According to M06-SX, BaCaZn2Ge2 (P-3m1) has a D(E) averaged from about 0.2 eV below to about 0.2 eV above E<sub>F</sub> of 0.106 states/eV per atom.
According to DFT-r2SCAN, Zr<sub>3</sub>HfP<sub>4</sub> (Pm-3m) has a D(E) averaged from about 0.2 eV below to about 0.2 eV above E<sub>F</sub> of 0.399 states/eV per atom.
At the DFT-PBEsol level, Cu<sub>2</sub>Sn<sub>3</sub>Al (Fmm2) (-1.2% axial strain in the [010] direction) shows a D(E) averaged from about 0.2 eV below to about 0.2 eV above E<sub>F</sub> of 0.361 states/eV per atom, an elastic strain energy of 0.864 meV per atom and an applied uniaxial stress (σ > 0 for tension) of -1.142 GPa.
According to r2SCAN+D3(BJ), Ta<sub>2</sub>Se (P4/nmm) (+2.4% axial strain along [100] at fixed cross-section) has a D(E) averaged from about 0.2 eV below to about 0.2 eV above E<sub>F</sub> of 0.561 states/eV per atom, an elastic strain energy of 8.310 meV per atom and an applied uniaxial stress (σ > 0 for tension) of 5.833 GPa.
According to DFT (LDA), MoRhAl (I4mm) has a D(E) averaged from about 0.2 eV below to about 0.2 eV above E<sub>F</sub> of 0.613 states/eV per atom, a ⟨v<sub>F</sub>⟩ of 2.999 10⁵ m/s, a Drude plasma energy ħω_p averaged over directions of 3.722 eV, a basal-plane Drude plasma energy ħω_p of 4.140 eV, an intraband plasma frequency ω<sub>p</sub> (E ∥ c) of 2.699 eV and a ⟨ρλ⟩ (orientational average) of 14.89 10⁻¹⁶ Ω m².
According to GAM, GaZr<sub>2</sub> (P6<sub>3</sub>/mmc) has a D(E) averaged from about 0.2 eV below to about 0.2 eV above E<sub>F</sub> of 0.959 states/eV per atom.
At the N12 level, Nb6W (C2/m) shows a D(E) averaged from about 0.2 eV below to about 0.2 eV above E<sub>F</sub> of 1.236 states/eV per atom.
According to DFT-HSE06, hexagonal Pd2Ge (P-62m) (+3% biaxial strain in the (0001) plane) has a D(E) averaged from about 0.2 eV below to about 0.2 eV above E<sub>F</sub> of 0.191 states/eV per atom, an elastic strain energy of 8.448 meV per atom and an avg. in-plane stress (+ = tension) of 2.528 GPa.
At the HSEsol level, SnNiIn (F-43m) shows a D(E) averaged from about 0.2 eV below to about 0.2 eV above E<sub>F</sub> of 0.265 states/eV per atom, a ⟨v<sub>F</sub>⟩ of 12.68 10⁵ m/s, a G<sub>Hill</sub> of 48.75 GPa, a modulus of elasticity (Hill average) of 126.7 GPa, a single-crystal elastic constant C11 of 177.4 GPa and a single-crystal elastic constant C12 of 69.28 GPa.
According to DFT (LDA), CuAgLaY (F-43m) has a D(E) averaged from about 0.2 eV below to about 0.2 eV above E<sub>F</sub> of 0.859 states/eV per atom.
According to r2SCAN+rVV10, Ta<sub>4</sub>BN (I-4m2) has a D(E) averaged from about 0.2 eV below to about 0.2 eV above E<sub>F</sub> of 0.623 states/eV per atom.
At the AM05 level, SnHg<sub>2</sub>SiAs<sub>4</sub> (I-42m) shows a D(E) averaged from about 0.2 eV below to about 0.2 eV above E<sub>F</sub> of 0.129 states/eV per atom.
At the DFT-HSE06 level, CsKSbF6 (P3m1) shows a D(E) averaged from about 0.2 eV below to about 0.2 eV above E<sub>F</sub> of 0.424 states/eV per atom, a G<sub>Hill</sub> of 3.34 GPa, a modulus of elasticity (Hill average) of 9.45 GPa, a single-crystal elastic constant C11 of 28.29 GPa, a single-crystal elastic constant C12 of 25.04 GPa and a single-crystal elastic constant C13 of 12.44 GPa.
According to DFT-PBEsol, NiPdHf (I4mm) has a D(E) averaged from about 0.2 eV below to about 0.2 eV above E<sub>F</sub> of 0.702 states/eV per atom, a ⟨v<sub>F</sub>⟩ of 3.719 10⁵ m/s, a Drude plasma energy ħω_p averaged over directions of 4.738 eV, a basal-plane Drude plasma energy ħω_p of 5.273 eV, an intraband plasma frequency ω<sub>p</sub> (E ∥ c) of 3.425 eV and a ⟨ρλ⟩ (orientational average) of 10.10 10⁻¹⁶ Ω m².
According to DFT-PBEsol, ZnPdLa<sub>2</sub> (Amm2) has a D(E) averaged from about 0.2 eV below to about 0.2 eV above E<sub>F</sub> of 1.103 states/eV per atom, a ⟨v<sub>F</sub>⟩ of 2.320 10⁵ m/s, a G<sub>Hill</sub> of 10.61 GPa, a modulus of elasticity (Hill average) of 29.85 GPa, a Drude plasma energy ħω_p averaged over directions of 2.657 eV and a ⟨ρλ⟩ (orientational average) of 18.79 10⁻¹⁶ Ω m².
At the WC level, AuAsTe<sub>4</sub> (C2/m) shows a D(E) averaged from about 0.2 eV below to about 0.2 eV above E<sub>F</sub> of 0.498 states/eV per atom.